## α-cristobalite SiO2(101) with 4.9 single silanols per nm², reaction O-V(NMe2)3* + H2O → O-V(NMe2)2(OH)* + HNMe2 (co-reactant's ligand exchange; following O-H* + V(NMe2)4 → O-V(NMe2)3* + HNMe2; the grafted V is bonded to one O of the surface), 1.63 nm² cell
r²SCAN+rVV10 results
remark: the reference surface isn't in its lowest form; the reference surface relaxed to a lower form
Bader charge of the reacting V atom at the transition state: 1.98 e
Bader charge of the reacting N atom at the transition state: -1.19 e